Simulation summary

According to HSE, Ge on Al's site next to Zr on Al's site in wurtzite AlN in P63mc (charge +1, spin 1/2, about Cs symmetry, nucleus: Al with 4 N at 1.87 to 1.92 Å, 2.94 Å from the atom with the most spin, mean of 2 alike) (remark: this charge is never the stable one; the isotropic part lacks core polarization) has a ²⁷Al isotropic hyperfine coupling constant of 7.37 MHz and a ²⁷Al anisotropic hyperfine constant b (A∥ = a + 2b) of -0.49 MHz. According to HSE, C on Al's site next to Hf on Al's site in alpha-Al2O3 in R-3c (charge +1, spin 1/2, about C3 symmetry, nucleus: Al with 6 O at 1.84 to 1.96 Å, 2.95 Å from the atom with the most spin, mean of 3 alike) (remark: this charge is never the stable one; the isotropic part lacks core polarization) has a ²⁷Al isotropic hyperfine coupling constant of 5.55 MHz and a ²⁷Al anisotropic hyperfine constant b (A∥ = a + 2b) of 0.94 MHz.